First-principles data

| crystal | symmetry | functional | calculated Eg [eV] |
|---|---|---|---|
| ZnC4N6 | Pnma | GW (G0W0@r2SCAN) | 7.69 |